Simulation summary

HISS gives a (100) surface slab of ScGeO (slab thickness of about 7 Å, surface indexed in the ordered cell) a WF of 4.05 eV.
r2SCAN+rVV10 predicts that ScHfNi(001) (space group Pnma, #62) (thickness t = 11.4 Å) has a WF of 3.12 eV.
DFT-HSE06 gives the (11-20) surface of Na2ThF6 (space group P-31m) (11.3 Å film) a calculated bandgap energy of 8.19 eV.
N12-SX gives Ru substituting for Ti (site 1 of 2) in hexagonal BaTiO3 (space group P63/mmc) (1 in 6) (remark: doubtful) a calculated width of the largest electronic gap close to EF of 1.120 eV. Experimentally, BaTiO3 (perovskite) has a band gap of 3.2 eV (approximate, undoped).
optB86b-vdW+SOC gives UPt3 (space group P63/mmc) a net magnetic moment μ of 0.22 μB/atom.
DFT-HSE06 predicts that Fe4CoPt2Ni(110) (space group P4mm, #99) (thickness t = 5.7 Å) (remark: doubtful: it includes the strain energy of another functional's geometry) has a γ_surf of 2.11 J/m2.
HSE12s predicts that the neutral B interstitial (B_i) in MgTi2Rh3 (space group P4/mmm, #123) (calculated in a cell of 24 atoms) has a D(E) averaged from about 0.4 eV below to about 0.4 eV above EF of 0.357 states/eV per atom.
DFT-r2SCAN gives a Lu-for-Sc substitution (Lu_Sc) in Sc2RuNi (space group Fm-3m, #225) (substitution level 1/16) a substitution energy E_sub of 0.30 eV.
HSE03 gives Ca2Mg10Al3Ga (space group C2, #5) a D(E) averaged from about 0.4 eV below to about 0.4 eV above EF of 0.323 states/eV per atom.
DFT-PBEsol gives Sr3MgIn (space group Cmcm, #63) a volume of 36.8 Å³/atom.
vdW-DF-cx gives the (110) surface of LaOH (space group F-43m) (11.9 Å film) an electron affinity χ of 1.67 eV.
PET-OMat-S (machine-learned potential) predicts that the (001) surface of Ni4ZnO5 (space group Immm) (14.6 Å film) (remark: not the ground state) has a γ_surf of 1.95 J/m2.
DFT-HSE06 predicts that the (100) surface of Pb3O4 (space group Pbam) (13.6 Å film) has a calculated bandgap energy of 2.29 eV. Experimentally, bulk Pb3O4 (P42/mbc) has a band gap of 2.1 eV (diffuse reflectance spectroscopy).
DFT (LDA) predicts that a (001) film of WAl (about 11 Å thick) has a D(E) averaged from about 0.2 eV below to about 0.2 eV above EF of 0.565 states/eV per atom.
BEEF-vdW gives a vanadium-for-W substitution in Al2WO6 (space group P42/mnm, #136) (substitution level 1/4) (remark: doubtful) a net spin magnetization integrated over the cell of 0.122 μB and a maximum spin magnetic moment on a single atom of 0.025 μB.
optB88-vdW predicts that an isolated sheet of W2Mo3S5Se5 (space group Cm, #8) (1L) (remark: doubtful: it includes the strain energy of another functional's geometry) has an E_form of -0.75 eV atom⁻¹.